DFT results

[r2SCAN with spin–orbit coupling] La2MgZnS5 in Cmc2_1, p-type conduction: Seebeck coefficient (1e+18 cm⁻³ doping, 600 K) = 623 uV/K, Seebeck coefficient (1e+19 cm⁻³ doping, 600 K) = 427 uV/K, Seebeck coefficient (1e+20 cm⁻³ doping, 600 K) = 244 uV/K, Seebeck coefficient (1e+21 cm⁻³ doping, 600 K) = 94 uV/K
[r2SCAN+U] BaLaCrO4 in I4mm: mean Ba on-site force constant = 149 N/m, mean La on-site force constant = 166 N/m, mean Cr on-site force constant = 346 N/m, mean O on-site force constant = 152 N/m
[r2SCAN with spin–orbit coupling] Sr2ScAlS5 in Cmc2_1, p-type conduction: highest power factor normalised by the relaxation time at 300 K = 6.0 ×10¹⁰ W/(m K² s), highest power factor normalised by the relaxation time at 600 K = 15 ×10¹⁰ W/(m K² s), highest power factor normalised by the relaxation time at 900 K = 24 ×10¹⁰ W/(m K² s)
[r2SCAN] IrAl3 in P63/mmc, at 600 K: median phonon MFP for thermal transport = 5.7 nm, median phonon group velocity (heat-carrying modes) = 2.7 km/s, median heat-carrier lifetime = 2.2 ps
[r2SCAN with spin–orbit coupling] BeCN2 in I-42d, p-type conduction: Seebeck coefficient (1e+18 cm⁻³ doping, 300 K) = 697 uV/K, Seebeck coefficient (1e+19 cm⁻³ doping, 300 K) = 499 uV/K, Seebeck coefficient (1e+20 cm⁻³ doping, 300 K) = 301 uV/K, Seebeck coefficient (1e+21 cm⁻³ doping, 300 K) = 116 uV/K
[r2SCAN+rVV10] Sn4As3 in R-3m: mean Sn on-site force constant = 68 N/m, mean As on-site force constant = 81 N/m
[r2SCAN and r2SCAN+rVV10] MoTeSe in R3m (remark: signs depend on the cell's orientation): r33^el = 7.18 pm/V, r51^el = 0.23 pm/V, r13^el = 0.10 pm/V, r22^el = -0.16 pm/V
[r2SCAN with spin–orbit coupling] SrAg2Te2 in P-3m1, CB electrons: maximum PF/τ at 600 K with a Seebeck coefficient of at least 100 μV/K in magnitude = 3.9 ×10¹⁰ W/(m K² s), maximum PF/τ at 900 K with a Seebeck coefficient of at least 100 μV/K in magnitude = 8.7 ×10¹⁰ W/(m K² s)
[r2SCAN with spin–orbit coupling] HfAuIn in F-43m (remark: The undoped crystal's own electrons and holes change the coefficient by 10 μV/K or more up to 10¹⁹ per cm³ at 600 K and up to 10²⁰ at 900 K, and the second set's often at heavier doping and lower temperature too. Those values, of which some even have their sign reversed, hang on the gap, and on giving electrons and holes the same relaxation time. HSE06 gives these bands a gap of 0.51 eV): intrinsic thermopower at 300 K = -362 uV/K, intrinsic thermopower at 600 K = -207 uV/K, intrinsic thermopower at 900 K = -157 uV/K
[r2SCAN+U+rVV10 and HSE06] Rb3Mn2Cl7 in I4/mmm: static relative permittivity = 7.7
[r2SCAN] YOs2Si2 in I4/mmm: volume per atom = 16.7 Å^3/atom
[r2SCAN] LaNi in Cmcm: electron–phonon coupling constant λ = 0.74, partial λ of the lowest three phonon branches relative to λ_tot = 49 %, superconducting transition temperature = 2.6 K, superconducting Tc from anisotropic theory = 2.7 K, superconducting transition temperature from the McMillan formula = 2.8 K, Tc (Allen-Dynes) = 2.9 K